When an O atom (bonded to 1 Ga and 3 Zn; to 4 Zn without the defect; 3.80 Å from the defect) at interstitial H (charge -1; as a hydroxyl; nearest metals Ga at 2.4 Å, Ga at 2.6 Å, Zn at 2.6 Å, Zn at 2.8 Å and Zn at 3.0 Å) in amorphous Ga-Zn mixed oxide with a molar Ga-to-Zn ratio of 1:2 is calculated with r²SCAN (remark: not checked against measurements; a learned potential made the glass; metals trap two of the electrons, and in HSE06 such forms are almost never as stable as charge +1; without the cell's charged background, about 0.2 eV higher per unit of positive charge; with the core hole its sign may differ), the initial-state O 1s binding-energy shift (relative to its element's mean in the defect-free film) is -0.01 eV and the initial-state O 1s binding-energy shift (relative to the same atom without the defect) is -0.20 eV.